First-principles data

* FeNiAl₂ in No. 123: r2SCAN+rVV10 density of states within about 0.2 eV of the Fermi level 0.470 states/eV per atom, mean Fermi velocity 3.457 10⁵ m/s
* Zr₅Al₂C₃ in No. 166: r²SCAN (remark: doubtful) density of states within about 0.2 eV of the Fermi level 0.255 states/eV per atom
* Ti2Pd5Cu in I4/mmm: r²SCAN density of states within about 0.2 eV of the Fermi level 0.692 states/eV per atom, spin polarisation near the Fermi level 83.43 %, largest spin moment on one atom 0.521 μB
* La₂N in No. 186: GGA-PBEsol density of states within about 0.2 eV of the Fermi level 0.897 states/eV per atom
* CaNiN in P4/mmm, +1.6% uniaxial strain along [001], other dimensions held: GGA-PBEsol density of states within about 0.2 eV of the Fermi level 0.528 states/eV per atom, mean Fermi velocity 4.321 10⁵ m/s, energy relative to the unstrained cell 5.737 meV/atom, uniaxial stress, positive in tension 7.752 GPa
* Pt₃C in No. 182: LDA density of states within about 0.2 eV of the Fermi level 0.549 states/eV per atom
* Fe₂PtPd₃Ir₂ in No. 47: optB88-vdW density of states within about 0.2 eV of the Fermi level 1.089 states/eV per atom, spin polarisation near the Fermi level -11.48 %, largest spin moment on one atom 3.056 μB
* BS in No. 186: HSE06 density of states within about 0.2 eV of the Fermi level 0.256 states/eV per atom
* MgPtNiIn in No. 216: rSCAN density of states within about 0.2 eV of the Fermi level 0.495 states/eV per atom, mean Fermi velocity 6.927 10⁵ m/s
* BaAuGe3 in I4mm: r²SCAN density of states within about 0.2 eV of the Fermi level 0.227 states/eV per atom
* ScAg₅As in No. 123, biaxially strained by +1% in the (001) plane: LDA density of states within about 0.2 eV of the Fermi level 0.539 states/eV per atom, energy relative to the unstrained cell 0.652 meV/atom, mean in-plane stress, positive in tension 0.661 GPa
* Cu₂ZnSnSe₂Te₂ in No. 5: LDA density of states within about 0.2 eV of the Fermi level 0.105 states/eV per atom